compound; case; method; remark; ICOHP(F-Si), mean for added F bonded to 1 Si [eV]; average covalent bond order ICOBI between F and Si for newly added F bonded to 1 Si
H-terminated Si(111) (one H per top Si atom) with 2.6 HF per nm² adsorbed; 1.15 nm² slab cell; r2SCAN+rVV10; "a rebuilt layer, which a real surface needn't reach; from a provisional projection"; -8.67; 0.68
rearranged form of amorphous Si3N4 with F and NH, after replacing 2.6 N per nm² by 3 F each; 1.16 nm² slab cell; r2SCAN+rVV10; "a rebuilt layer, which a real surface needn't reach; from a provisional projection; one patch of a glass that a learned potential made"; -8.96; 0.67
initially bare Si0.5Ge0.5(100), with buckled dimers (p(2×2)), after adsorbing 3.3 F per nm²; 1.23 nm² slab cell; r2SCAN+rVV10; "from a provisional projection; one random arrangement of the alloy"; -8.00; 0.66
initially bare CoSi2(111), ending in a Si-Co-Si trilayer, after adsorbing 0.9 F per nm²; 1.10 nm² slab cell; r2SCAN+rVV10; from a provisional projection; -7.89; 0.63
α-cristobalite SiO2(101) with 4.9 F per nm², after adsorbing 1.2 HF per nm²; 1.63 nm² cell; r2SCAN+rVV10; "a rebuilt layer, which a real surface needn't reach; from a provisional projection"; -9.14; 0.67